Calculated properties

Formula  Space group  Case  Method  Remark  Surface energy per unit area [J/m²]
AgAu (101)  P4/mmm, #123  14.1 Å film  DFT (PBE)  doubtful: it includes the strain energy of another functional's geometry  0.7
AgAl (11-20)  P-6m2, #187  8.9 Å film  DFT (PBEsol)  doubtful: it includes the strain energy of another functional's geometry  1.1
3R-LaCuO$_2$ (11-20)  -  7.6 Å film  SevenNet-0 (machine-learned potential)  -  0.6
CaGaGeH  P3m1  (11-20) surface, 10.4 Å film  SevenNet-l3i5 (machine-learned potential)  -  0.7
GaAlAsSb (11-20)  P3m1, #156  4.2 Å film  DFT (PBEsol)  -  0.5
rocksalt AlN (001)  -  12.2 Å film  DFT-LDA  -  1.7
TiSi (100)  Cmmm, #65  9.1 Å film  DFT-LDA  doubtful: it includes the strain energy of another functional's geometry  2.0
ordered PbTe$_{0.5}$S$_{0.5}$ (11-20)  R-3m, #166  8.9 Å film  PET-MAD-S 1.6 (machine-learned potential)  -  0.2
NbCd$_3$ (111)  Pm-3m, #221  12.2 Å film  BLYP  doubtful: it includes the strain energy of another functional's geometry  1.0
GeSiO4  Cmmm  (100) surface, 12.1 Å film  WC  doubtful: it includes the strain energy of another functional's geometry  1.4
ScAlO3  R3c  (11-20) surface, 5.0 Å film  DFT-LDA  -  1.7
ZrGeSb  P4/nmm  (101) surface, 13.8 Å film  DFT-LDA  -  1.4
AlB$_2$ (11-20)  P6/mmm, #191  10.5 Å film  DFT-LDA  doubtful: it includes the strain energy of another functional's geometry  2.5
Fe$_3$Ni$_2$ (001)  Immm, #71  20.0 Å film  vdW-DF-cx  doubtful: it includes the strain energy of another functional's geometry  3.1
Nb2W  Fmmm  (001) surface, 6.9 Å film  DFT (PBE)  doubtful: it includes the strain energy of another functional's geometry  2.2
L12 ZrIr$_3$ (111)  -  11.5 Å film  DFT (PBEsol)  doubtful: it includes the strain energy of another functional's geometry  2.8